First-principles data

We ran B2GP-PLYP-D3(BJ)//ωB97X-D3(BJ) on gas-phase negative ion formation via e⁻ + CF<sub>3</sub>Cl → CF<sub>2</sub>Cl⁻ + F (remark: not checked against measurements) and found that its thermochemical threshold energy at 0 K is 3.18 eV.
When the gas-phase dissociative ionization e⁻ + Ga(allyl)Me2 → GaMe2 + allyl⁺ + 2 e⁻ is calculated with PBE0-D3(BJ)//ωB97X-D3(BJ) (remark: not checked against measurements), the thermochemical threshold energy at 0 K is 10.62 eV.
When the gas-phase ion-pair formation e⁻ + AsHBr2 → AsBr2⁺ + H⁻ + e⁻ is calculated with B2GP-PLYP-D3(BJ)//ωB97X-D3(BJ) (remark: not checked against measurements), the thermochemical threshold energy at 0 K is 10.49 eV.
We ran ωB97M-V//ωB97X-D3(BJ) on ion-pair production in the gas phase (e + SeOBr → SeO⁺ + Br⁻ + e) (remark: not checked against measurements) and found that its thermochemical threshold energy at 0 K is 8.46 eV.
We ran r2SCAN-D4//ωB97X-D3(BJ) on the gas-phase dissociative electron attachment e⁻ + ZnEt(NHMe) → Zn(NHMe)⁻ + C2H5 (remark: not checked against measurements) and found that its thermochemical threshold energy at 0 K is 1.54 eV.
We ran ωB97M-V//ωB97X-D3(BJ) on the production of OH⁻ plus RhF<sub>2</sub> by dissociative attachment of a free electron to vapor-phase RhF<sub>2</sub>(OH) (remark: not checked against measurements) and found that its thermochemical threshold energy at 0 K is 0.11 eV.
When the gas-phase dissociative ionization e⁻ + Ru(CO)3(py) → Ru(CO)2(py)⁺ + CO + 2 e⁻ (py: pyridine) is calculated with ωB97M-V//ωB97X-D3(BJ) (remark: not checked against measurements; far from the other functionals), the thermochemical threshold energy at 0 K is 7.58 eV.
When ion-pair production in the gas phase (e + Ir(O)H<sub>2</sub> → IrH<sub>2</sub>⁺ + O⁻ + e) is calculated with PBE0-D3(BJ)//ωB97X-D3(BJ) (remark: not checked against measurements), the thermochemical threshold energy at 0 K is 11.87 eV.
When the gas-phase dissociative ionization e⁻ + ZrMeCl2 → ZrCl2⁺ + CH3 + 2 e⁻ is calculated with r2SCAN-D4//ωB97X-D3(BJ) (remark: not checked against measurements), the thermochemical threshold energy at 0 K is 10.18 eV.
When dissociative ionization of gas-phase CF<sub>2</sub>ClBr by electron impact to give CF<sub>2</sub>Cl⁺ + Br + 2e⁻ is calculated with ωB97M-V//ωB97X-D3(BJ), the thermochemical threshold energy at 0 K is 11.12 eV.
When dissociative electron ionisation of an isolated TaFCl<sub>3</sub> molecule giving neutral TaFCl<sub>2</sub>, Cl⁺ and 2 outgoing electrons is calculated with CCSD(T)//ωB97X-D3(BJ) (remark: not checked against measurements; a ground state's spin is unsure), the thermochemical threshold energy at 0 K is 17.08 eV.
We ran PBE0-D3(BJ)//ωB97X-D3(BJ) on the gas-phase dissociative electron attachment e⁻ + Si(OMe)3(O2CH) → Si(OMe)3⁻ + O2CH (remark: not checked against measurements) and found that its thermochemical threshold energy at 0 K is 3.90 eV.
We ran r2SCAN-D4//ωB97X-D3(BJ) on the gas-phase dissociative ionization e⁻ + n-C4H10 → CH3CHCH2CH3 + H⁺ + 2 e⁻ (parent molecule: butane) and found that its thermochemical threshold energy at 0 K is 17.50 eV.
When the ionizing electron–Os(OH) collision yielding OH⁺ + Os + 2e in the gas phase is calculated with PBE0-D3(BJ)//ωB97X-D3(BJ) (remark: not checked against measurements; includes a large, rough spin-orbit shift), the thermochemical threshold energy at 0 K is 16.67 eV.
We ran CCSD(T)//ωB97X-D3(BJ) on the gas-phase ion-pair formation e⁻ + BCl3(OMe2) → BCl3⁻ + Me2O⁺ + e⁻ (remark: not checked against measurements) and found that its thermochemical threshold energy at 0 K is 10.00 eV.
When dissociative ionization of gaseous RuH(CO) by electron impact to give RuH + CO⁺ + 2 e⁻ is calculated with CCSD(T)//ωB97X-D3(BJ) (remark: not checked against measurements), the thermochemical threshold energy at 0 K is 16.17 eV.
We ran PBE0-D3(BJ)//ωB97X-D3(BJ) on gas-phase negative ion formation via e⁻ + NbF<sub>3</sub>Cl<sub>2</sub> → NbF<sub>3</sub>Cl + Cl⁻ (remark: not checked against measurements) and found that its thermochemical threshold energy at 0 K is -0.10 eV.
When dissociative electron ionisation of an isolated ZrH<sub>3</sub>Cl molecule giving neutral ZrH<sub>3</sub>, Cl⁺ and 2 outgoing electrons is calculated with PBE0-D3(BJ)//ωB97X-D3(BJ) (remark: not checked against measurements), the thermochemical threshold energy at 0 K is 18.20 eV.
When the reaction CF<sub>2</sub>CFCF<sub>2</sub>(g) + e⁻ → C<sub>2</sub>F<sub>3</sub>⁻(g) + CF<sub>2</sub>(g) (parent molecule: pentafluoroallyl radical) is calculated with B2GP-PLYP-D3(BJ)//ωB97X-D3(BJ) (remark: not checked against measurements), the thermochemical threshold energy at 0 K is 0.97 eV.
When dissociative ionization of gas-phase CF<sub>3</sub>OCF<sub>3</sub> by electron impact to give CF<sub>3</sub>OCF<sub>2</sub>⁺ + F + 2e⁻ (parent molecule: bis(trifluoromethyl) ether) is calculated with ωB97M-V//ωB97X-D3(BJ), the thermochemical threshold energy at 0 K is 13.45 eV.
We ran B2GP-PLYP-D3(BJ)//ωB97X-D3(BJ) on the reaction Ru(CO)<sub>2</sub>(N<sub>2</sub>)(g) + e⁻ → Ru(CO)<sub>2</sub>⁻(g) + N<sub>2</sub>(g) (remark: not checked against measurements) and found that its thermochemical threshold energy at 0 K is -0.45 eV.
When the gas-phase dissociative electron attachment e⁻ + BH2(NHMe) → BH(NHMe) + H⁻ is calculated with r2SCAN-D4//ωB97X-D3(BJ) (remark: not checked against measurements), the thermochemical threshold energy at 0 K is 3.61 eV.
We ran ωB97M-V//ωB97X-D3(BJ) on the gas-phase dissociative electron attachment e⁻ + Ru(EtCp)Me(CO) → RuMe(CO) + EtCp⁻ (remark: not checked against measurements) and found that its thermochemical threshold energy at 0 K is 2.16 eV.
We ran B2GP-PLYP-D3(BJ)//ωB97X-D3(BJ) on the gas-phase dissociative electron attachment e⁻ + Ru(dmae)2 → Ru(dmae)⁻ + dmae (dmae: 2-dimethylaminoethoxo) (remark: not checked against measurements; a ground state's spin is unsure) and found that its thermochemical threshold energy at 0 K is 4.88 eV.